- Ni2CuAl5 (#44): EAM (force field) volume 14.9 Å3/atom
- Ca4RuO6 (#167), under uniaxial strain of -1.6% in the [0001] direction: hybrid DFT (HSE06) magnetization M 0.18 μB/atom
- Mo4Cr3WMn4Ga4 (#215), with the lattice vectors of Mo4Cr3WMn4Al4: DFT (PBEsol) DOS near EF (about ±0.4 eV) 0.814 states/eV per atom, DOS spin polarization near EF -44.10 %, largest local spin magnetic moment μ_spin 1.302 μ_B
- YBO2Se (#36), under uniaxial strain of -1.2% in the [010] direction: AM05 effective mass of electrons 1.22 m0
- CdGa3 (#65), under uniaxial strain of +2% in the [010] direction: DFT (r2SCAN) a-axis length 6.186 Å, lattice constant b 8.474 Å, unit-cell parameter c 2.914 Å, density 6.991 g/cm³, ⟨dNN⟩ 2.914 Å, smallest first-neighbour distance of gallium 2.914 Å
- FeBiO4 (#88): DFT (r2SCAN) magnetization M 0.50 μB/atom
- AgCo4 (#87), with the lattice vectors of RhCo4: DFT (PBEsol) largest local spin magnetic moment μ_spin 1.604 μ_B
- bismuth antimonide (BiSb) (#160): PET-MAD-S 1.6 (machine-learned potential) volume 34.4 Å3/atom
- MnCo2Cu4Pt (#42), with the lattice vectors of MnCo2Ni4Pt: DFT (PBEsol) DOS near EF (about ±0.2 eV) 0.798 states/eV per atom, DOS spin polarization near EF -55.35 %, largest local spin magnetic moment μ_spin 3.310 μ_B
- Sr2Ca2MgCdP4 (#8), ε = +2% along [100], all other strain components zero: GLLB-SC computed band gap 2.58 eV
- Ruddlesden–Popper Sr3Ti2O7, under biaxial strain of -4.5% in the (110) plane: DFT (PBEsol) effective mass of electrons 0.55 m0
- B3AlAs4 (#38): DFT (r2SCAN) volume 16.0 Å3/atom
- Ti2MnFePt2Al2 (#115): DFT (PBEsol) volume 13.4 Å3/atom
- Fe2Co3Pd2 (#12): MACE-MPA-0 (machine-learned potential) volume 12.8 Å3/atom
- Hf3TaC4 (#221): DFT (LDA) volume 11.6 Å3/atom
- A15 Cr3Pt, under biaxial strain of +1.5% in the (111) plane: DFT (r2SCAN) a-axis length 4.645 Å, density 11.64 g/cm³, ⟨dNN⟩ 2.390 Å, smallest first-neighbour distance of platinum 2.590 Å, maximum first-shell Pt–neighbour separation r_max 2.604 Å, strain along the (111) plane normal -1.997 %; vs lab value: unstrained Cr3Pt (A15, Pm-3n): a = 4.706 Å